DFT results

amorphous gallium-zinc oxide (5:1 Ga:Zn), Ga atom (bonded to 4 O at 1.79 to 1.95 Å), undefected host, quenched structure no. 3 by LAK on r2SCAN geometries (remark: such values missed their lab check; a learned potential made the glass) → ⁷¹Ga quadrupolar coupling constant C_Q 23.3 MHz